Computed values

Within DFT-PBEsol, FeTi2 in I4/mmm is found to have an energy of formation of -0.27 eV per atom.
Within DFT-HSE06, Mg2GdCu in I4/mmm (on the lattice of Mg2GdAg) is found to have a density of states within about 0.4 eV of the Fermi level of 0.457 states/eV per atom, a shear modulus (Hill average) of 9.94 GPa, a Young's modulus (Hill average) of 27.31 GPa, a largest spin moment on one atom of 7.417 μB, a Poisson's ratio (Hill average) of 0.374 and a longitudinal speed of sound in a polycrystal of 3.151 km/s.
Within DFT-PBEsol, Sc2OsNi in P4/mmm is found to have a mean Fermi velocity of 4.676 10⁵ m/s, a shear modulus (Hill average) of 69.32 GPa, a Young's modulus (Hill average) of 179.3 GPa, an elastic constant C11 of 258.3 GPa, an elastic constant C12 of 95.25 GPa and an elastic constant C13 of 89.71 GPa.
Y2AsBi in P4/mmm (using the Y2AsSb cell parameters) was studied in DFT-HSE06, where its density of states within about 0.2 eV of the Fermi level equals 0.068 states/eV per atom.
SbB2NAs2 in Imm2 was studied in SevenNet-l3i5 (machine-learned potential) (remark: without LO-TO splitting), where its top optical phonon equals 848 cm⁻¹.
Within DFT-HSE06, ScSb3Se6 in R-3m (+1% biaxial strain in the (0001) plane) is found to have a theoretical smallest direct gap of 0.415 eV.
Within DFT-HSE06, Cu4Pd4La3 in Immm is found to have a volume of 19.9 Å³ per atom.
GaAlAu2SSe3 in P1 (using the Ag2AlGaSSe3 cell parameters) was studied in DFT-r2SCAN, where its elastic Debye temperature equals 183.3 K.
Within PET-OMat-S (machine-learned potential), CaCu2SiSSe3 in Cm is found to have a bulk modulus of 52 GPa.
Within SCAN+rVV10, Ir3MnLa2P4 in P-4m2 is found to have a density of states within about 0.2 eV of the Fermi level of 0.410 states/eV per atom.
CrSBr (chromium thiobromide) in C2/m was studied in r2SCAN+rVV10, where its density equals 4.175 g/cm³, its mean distance to the nearest neighbour equals 2.425 Å, its lattice constant a equals 13.37 Å, its lattice constant b equals 3.517 Å, its lattice constant c equals 6.220 Å and its β of the conventional cell equals 116.9 °. Measurements on CrSBr (Pmmn) find a density of 4.099 g/cm³ (single crystal, 294 K, X-ray density, single-crystal X-ray diffraction).
Within DFT-r2SCAN, AuGa2 in Pbca (on the lattice of AuSn2) is found to have a mean distance to the nearest neighbour of 2.702 Å and a mean distance from the Ga site to its 4 nearest neighbours of 2.815 Å.
Nb3TiC4 in Pmm2 was studied in PET-OMat-S (machine-learned potential), where its energy of formation equals -0.27 eV per atom.
Within DFT-HSE06, MnCo2La6 in P-31m is found to have a theoretical band gap of 0.00 eV.
Pb2SeS in P4/mmm (+0.75% (001) biaxial strain) was studied in MACE-MPA-0 (machine-learned potential), where its volume equals 29.2 Å³ per atom.
Within PBEsol+DMFT, TaNi2ScO6 in R3 is found to have a largest lasting moment of a d shell in the paramagnet of 1.851 μB and a largest instantaneous moment of a d shell of 1.898 μB.
Within rVV10, Co2Nb in P6_3/mmc (+1.6% (0001) biaxial strain) is found to have a net moment of 0.29 μB per atom.
Within PET-OMat-S (machine-learned potential), Pd3V in Pm-3m (+1.5% uniaxial deformation along [001]) is found to have an energy relative to the unstrained cell of 1.524 meV/atom and a uniaxial stress, positive in tension of 2.222 GPa.
ScMnPd4 in F-43m was studied in DFT-PBEsol, where its net moment equals 0.79 μB per atom.
Bi2ScO4Cl in P4/mmm was studied in DFT-r2SCAN, where its lowest optical phonon at the zone centre (negative if imaginary) equals 51.37 cm⁻¹.
NaC9H7O7 in P-1 (-1% uniaxial deformation along [001]) was studied in DFT-r2SCAN, where its static permittivity equals 4.3.
Pd3Ni3Ta2Mg4 in P4/mmm was studied in DFT-PBEsol, where its lowest optical phonon at the zone centre (negative if imaginary) equals 85.26 cm⁻¹.
Within PET-MAD-S 1.6 (machine-learned potential), InCuSeS in P-4 is found to have an energy of formation of -0.60 eV per atom.
NaCaAs in F-43m was studied in DFT-r2SCAN, where its volume equals 27.6 Å³ per atom.